* m-hafnium(IV) oxide, (Mg_{Hf}–F_{O}) defect complex, charge 0, spin 1/2, on the O site with 3 Hf at a mean 2.08 Å, about C1 symmetry, nucleus: Hf with 7 O at 2.04 to 2.23 Å, 2.23 Å from the atom with the most spin: HSE06 hybrid DFT (remark: this charge is never the stable one; the isotropic part lacks core polarization) isotropic hyperfine coupling constant of ¹⁷⁷Hf -16.7 MHz, ¹⁷⁷Hf dipolar HFC A_dip (A∥ = A_iso + 2A_dip) -0.61 MHz
* ordered Hf0.5Zr0.5O2 (Pc, no. 7), (Y_{Zr}–Sc_{Hf}) defect complex, polar orthorhombic phase, Hf and Zr in alternate (001) planes, charge -1, spin 1/2, about C1 symmetry, nucleus: Hf with 7 O at 2.03 to 2.26 Å, 4.55 Å from the atom with the most spin: r²SCAN on HSE06 geometries (remark: this charge is never the stable one; the isotropic part lacks core polarization) isotropic hyperfine coupling constant of ¹⁷⁷Hf 3.79 MHz, ¹⁷⁷Hf dipolar HFC A_dip (A∥ = A_iso + 2A_dip) 1.75 MHz
* HfSiO4 (I41/amd), P on Si's site next to Y on Hf's site, charge +1, spin 1/2, about Cs symmetry, nucleus: Hf with 8 O at 2.05 to 2.27 Å, 2.25 Å from the atom with the most spin: DD-PBE0 on HSE06 geometries (remark: the isotropic part lacks core polarization) isotropic hyperfine coupling constant of ¹⁷⁷Hf -11.2 MHz, ¹⁷⁷Hf dipolar HFC A_dip (A∥ = A_iso + 2A_dip) -0.59 MHz
* wurtzite aluminium nitride (P6_3mc, no. 186), (S_{N}–Hf_{Al}) defect complex, charge 0, spin 1, about C3v symmetry, nucleus: Hf with 4 N at 2.10 to 2.45 Å and 1 S at 2.40 Å, part of the defect and with the most spin: r²SCAN on HSE06 geometries (remark: hardly checked against measurements for such a metal; the orbital term is left out, and may be large; the isotropic part lacks core polarization) isotropic hyperfine coupling constant of ¹⁷⁷Hf -36.7 MHz, ¹⁷⁷Hf dipolar HFC A_dip (A∥ = A_iso + 2A_dip) 3.56 MHz
* theta-Al2O3 (C2/m), Hf on Al's site, charge 0, spin 1/2, on the Al site with 6 O at a mean 1.93 Å, about Cs symmetry, nucleus: Hf with 6 O at 2.04 to 2.25 Å, part of the defect and with the most spin: HSE06 hybrid DFT (remark: hardly checked against measurements for such a metal; the orbital term is left out, and may be large; the isotropic part lacks core polarization) isotropic hyperfine coupling constant of ¹⁷⁷Hf 227 MHz, ¹⁷⁷Hf dipolar HFC A_dip (A∥ = A_iso + 2A_dip) -11.1 MHz